DFT results

* MoTe2, sheet: GGA-PBEsol EA 3.74 eV
* magnesium tin nitride(11-20) in No. 156, 5.2 Å slab: vdW-DF2 EA 5.00 eV
* Ag2HgSiTe4 in I-42m, (100) surface, 9.3 Å film: LDA EA 4.96 eV
* HgGeSe2(100) in No. 31, 9.8 Å slab: GGA-PBEsol EA 4.99 eV
* orthorhombic BaCl2 in Pnma, (001) surface, 14.0 Å film: GGA-PBEsol EA 1.52 eV
* Ga3NPAs(010) in No. 8, 5.5 Å slab: GGA-PBEsol EA 4.66 eV
* LaAsTe in Pnma, (010) surface, 6.2 Å film: PBEsol+D3 EA 3.91 eV
* MgCdTe2(11-20) in No. 160, 7.0 Å slab: r2SCAN+rVV10 EA 3.51 eV
* Mo3S4Se2, ultrathin sheet: PBE0@PBE (remark: doubtful) EA 3.21 eV
* SnSSe in No. 11, ultrathin sheet, thickness of 2 layers: r2SCAN+D3(BJ) EA 5.27 eV
* Bi4S3Se3 in C2/m, sheet, 2 layers: PBE+D3 EA 5.20 eV
* SnSiGe2(11-20) in No. 160, 4.1 Å slab, dangling bonds saturated with H: optB88-vdW EA 2.88 eV
* In2GaP3(11-20) in No. 156, 6.1 Å slab: HSE06@PBE EA 4.52 eV
* Zn2STe(11-20) in No. 160, 6.1 Å slab: HSE06@PBE EA 3.49 eV
* MgCd4Se3Te2(11-20) in No. 160, 4.4 Å slab: GGA-PBEsol EA 3.59 eV
* Pb2TeSe(110) in No. 26, 16.1 Å slab: LDA EA 4.53 eV